First-principles data

Within LDA, NbTa (space group Cmmm) (in the NbMo lattice) is found to have a density of states within about 0.2 eV of the Fermi level of 1.340 states/eV per atom and a mean Fermi velocity of 5.612 10⁵ m/s. NiAgAs (space group F-43m) was studied in r2SCAN, where its elastic constant C44 equals 2.66 GPa, its Poisson's ratio (Hill average) equals 0.471, its longitudinal speed of sound in a polycrystal equals 3.969 km/s, its transverse speed of sound in a polycrystal equals 0.927 km/s and its elastic Debye temperature equals 124.3 K.